Simulation summary

At the hybrid DFT (HSE06) level, a neutral Cu interstitial in K3InCl6 (R-3) (30-atom cell, from the pure elements) (remark: doubtful: it includes the strain energy of another functional's geometry) shows a formation energy of 1.58 eV.
At the SevenNet-l3i5 (machine-learned potential) level, monoclinic WMo2SnS8 (Pm, No. 6) (remark: doubtful: it includes the strain energy of another functional's geometry) shows a formation energy of -0.61 eV per atom.
According to hybrid DFT (HSE06), a hexagonal La2Ni2AsP(11-20) slab (P-6m2, No. 187) (t_film = 6.1 Å) has a theoretical band gap of 0.45 eV.
According to vdW-DF, a neutral F vacancy defect in trigonal AuAgF6 (P312, No. 149) (24-atom cell, μi = μi(pure element)) (remark: doubtful: it includes the strain energy of another functional's geometry) has a formation energy of 1.14 eV.
According to DFT-PBEsol, trigonal PuRhGa (P31m, No. 157) (remark: not the ground state) has a density of states within about 0.4 eV of the Fermi level of 2.149 states/eV per atom, a spin polarisation near the Fermi level of 69.57 % and a largest spin moment on one atom of 4.670 μB.
At the PET-OMat-S (machine-learned potential) level, triclinic Mg8O2AsS5 (P1, No. 1) (near configuration) shows an interaction energy of the pair (negative for attraction) of -1.170 eV.
According to hybrid DFT (HSE06), CsAuF6 (R-3) has a volume of 19.4 Å³ per atom.
According to r2SCAN+rVV10, a neutral Sc vacancy defect (6-fold site) in hexagonal MgSc4C2S (P-6m2, No. 187) (32-atom cell, μi = μi(pure element)) has a formation energy of 5.42 eV.
According to DFT (r2SCAN), K substituting for Sr (15-fold site) in Sr3Cu4Al2 (C2/m) (1 in 9) has a substitution energy of 1.19 eV.
At the DFT-PBEsol level, I substituting for Te in orthorhombic Sc5Si2Te (Fmmm, No. 69) (1 in every 4 substituted) shows a density of states within about 0.4 eV of the Fermi level of 1.251 states/eV per atom.
At the DFT (r2SCAN) level, Ti substituting for vanadium (site 2 of 4) in trigonal Nb3V8Al (P3m1, No. 156) (1 in every 24 substituted) shows a substitution energy of 0.37 eV.
According to DFT-PBEsol, an orthorhombic YScGe2(010) slab (Pmc2_1, No. 26) (t_film = 5.6 Å) has a theoretical band gap of 0.00 eV.